Computed values

According to transition-state theory on optB88-vdW//r²SCAN+rVV10, the reaction Mo(NMe2)4 → C8H23MoN4* + H* (by C-H scission; Mo(NMe2)4 = tetrakis(dimethylamido)molybdenum) on clean platinum (111) surface (surface cell area 1.07 nm², p = 10 Pa) (remark: r2SCAN+rVV10 missed its lab check on sticking probabilities; its electronic state is in doubt; with estimated vibrations) has a log10 of the reactive sticking coefficient at 250 °C of 0.0.